First-principles data

DFT (LDA) run on ZrAsBr, O substituting for Br in a sheet, 1 in 12 (remark: doubtful) finished: WF = 5.08 eV
r2SCAN+rVV10 run on W2MoS3Se3 (Cm), 2D sheet, 1L (remark: doubtful) finished: E_vac − E_CBM = 3.68 eV
DFT-PBE run on orthorhombic chromium vanadate(110) (Cmcm), film 4.6 angstroms in thickness finished: net magnetic moment μ = 0.50 μB/atom
DFT-PBE run on Zn4S2SeTe (Cm) finished: length of lattice vector a = 13.34 angstrom, b lattice parameter = 4.030 angstrom, lattice parameter c = 6.970 angstrom, crystallographic density Dx = 4.793 g/cc, average distance from each atom to its closest neighbor = 2.412 angstrom, conventional unit cell angle β = 100.2 deg